crystal	space group	case	functional	result
CoMnNi<sub>2</sub>Pd<sub>2</sub>	P2/m, #10	-1.5% strain applied along the [010] axis	DFT (PBEsol)	N(E) within ~0.2 eV of E<sub>F</sub> 1.098 states/eV per atom; near-E<sub>F</sub> spin polarization -28.12 %; largest local magnetic moment (spin contribution) 3.189 Bohr magnetons; strain energy E<sub>s</sub> 1.835 meV atom⁻¹; uniaxial tensile stress (negative in compression) -3.239 GPa
CoNi<sub>2</sub>Ru<sub>5</sub>	I4/mmm, #139	at 4 GPa	DFT (PBEsol)	N(E) within ~0.2 eV of E<sub>F</sub> 1.133 states/eV per atom; near-E<sub>F</sub> spin polarization -4.04 %; largest local magnetic moment (spin contribution) 1.230 Bohr magnetons